Simulation summary

## zirconium carbosulfide MAX phase(11-20) [P63/mmc, #194], t_film = 5.1 Å
LDA results
remark: doubtful: it includes the strain energy of another functional's geometry
surface energy σ: 2.63 J/m2

## ScInO3 [R3c], (11-20) surface, 10.8 Å film
MACE-MPA-0+D3(BJ) (machine-learned potential) results
surface energy σ: 1.66 J/m2

## GeSiS4 [I-4, #82], B on the Si site (B_Si), substitution level 1/5
PBE results
substitutional energy: 2.10 eV

## Mo2S3Se [Cm, #8], free-standing 2D crystal, number of layers: 1
HSE06@PBE results
remark: doubtful
E_vac − E_VBM: 6.10 eV